{"formula": "KNd(SO4)2", "sg": "P-1", "xc": "r2SCAN", "CBM effective mass [m0]": 5.20}
{"formula": "TlCsGeI₄", "sg": "I4mm", "xc": "r2SCAN+rVV10", "CBM effective mass [m0]": 0.18}
{"formula": "MgMnSe2", "sg": "R-3m", "xc": "r2SCAN", "CBM effective mass [m0]": 0.36}
{"formula": "BeAgPO₄", "sg": "I-4", "xc": "r2SCAN", "CBM effective mass [m0]": 0.54}
{"formula": "K2Se5", "sg": "C2/m", "xc": "r2SCAN+rVV10", "CBM effective mass [m0]": 0.45}
{"formula": "C22H36CuN6O12", "sg": "P-1", "xc": "r2SCAN+rVV10", "CBM effective mass [m0]": 21.00}
{"formula": "Bi₂Sr₃Se₆", "sg": "R-3m", "xc": "r2SCAN+rVV10", "CBM effective mass [m0]": 0.35}
{"formula": "Cs₃VCl₆·4H₂O", "sg": "Immm", "xc": "r2SCAN+U", "CBM effective mass [m0]": 20.00}
{"formula": "Ag3AsO4", "sg": "R3c", "xc": "r2SCAN", "CBM effective mass [m0]": 0.43}
{"formula": "C15H11BF2N2", "sg": "C2/c", "xc": "r2SCAN+rVV10", "CBM effective mass [m0]": 3.80}
{"formula": "CdMgSe₂", "sg": "R3m", "xc": "r2SCAN+rVV10", "CBM effective mass [m0]": 0.16}
{"formula": "CF4", "sg": "C2/c", "xc": "r2SCAN+rVV10", "CBM effective mass [m0]": 0.66}
{"formula": "Cs3Er3US8", "sg": "R-3m", "xc": "r2SCAN+rVV10", "CBM effective mass [m0]": 4.70}
{"formula": "K4CaSi3O9", "sg": "Ama2", "xc": "r2SCAN", "CBM effective mass [m0]": 0.49}
{"formula": "HPO₃", "sg": "P2₁/c", "xc": "r2SCAN+rVV10", "CBM effective mass [m0]": 0.57}
{"formula": "MgCd2S3", "sg": "Imm2", "xc": "r2SCAN", "CBM effective mass [m0]": 0.22}
{"formula": "CaSrSi₂P₄", "sg": "I-4", "xc": "r2SCAN", "CBM effective mass [m0]": 0.74}
{"formula": "CrBaAsO₆", "sg": "P312", "xc": "r2SCAN+U", "CBM effective mass [m0]": 16.00}
{"formula": "C₁₆H₁₄IN₃O₂", "sg": "P1", "xc": "r2SCAN+rVV10", "CBM effective mass [m0]": 19.00}
{"formula": "SnUNa₂Se₄", "sg": "P2/m", "xc": "r2SCAN+rVV10", "CBM effective mass [m0]": 10.00}
{"formula": "NpAc₃Rb₃S₈", "sg": "R-3m", "xc": "r2SCAN+rVV10", "CBM effective mass [m0]": 4.80}
{"formula": "KSbI4", "sg": "C2/m", "xc": "r2SCAN+rVV10", "CBM effective mass [m0]": 0.70}
{"formula": "RhPS", "sg": "P2₁3", "xc": "r2SCAN", "CBM effective mass [m0]": 1.60}
{"formula": "NbI₅", "sg": "P-1", "xc": "r2SCAN+rVV10", "CBM effective mass [m0]": 2.70}
{"formula": "TmDy₂K₃O₆", "sg": "C2/m", "xc": "r2SCAN", "CBM effective mass [m0]": 0.67}
{"formula": "C₁₄H₁₀ClNO₂", "sg": "Cc", "xc": "r2SCAN+rVV10", "CBM effective mass [m0]": 16.00}
{"formula": "PtRb₂I₄Br₂", "sg": "I4/mmm", "xc": "r2SCAN+rVV10", "CBM effective mass [m0]": 0.38}
{"formula": "CdBaCs₂I₆", "sg": "Fm-3m", "xc": "r2SCAN+rVV10", "CBM effective mass [m0]": 0.37}
{"formula": "Cr₂CaO₇", "sg": "P2₁", "xc": "r2SCAN", "CBM effective mass [m0]": 19.00}
{"formula": "C₁₀H₁₅N₃OS", "sg": "P-1", "xc": "r2SCAN+rVV10", "CBM effective mass [m0]": 5.80}
{"formula": "ScLaS₃", "sg": "Pnma", "xc": "r2SCAN", "CBM effective mass [m0]": 1.20}
{"formula": "rock-salt TlBr", "xc": "r2SCAN+rVV10", "CBM effective mass [m0]": 0.33, "expt.": "TlBr (phase not stated): electron mass 0.525 m_e (polaron mass, at 5 K or lower, cyclotron resonance)"}